First-principles data

ordered Hf0.5Ti0.5PtW (Imm2, no. 44), at the lattice parameters of HfTiNi2W2
functional: r²SCAN
nearest-neighbor distance averaged over all atoms: 2.635 Å
mean distance between the platinum site and the 6 closest atoms: 2.535 Å

Al6TaTi (P4/mmm, no. 123)
functional: r²SCAN
room-temperature resistivity: 15.9 μΩ-cm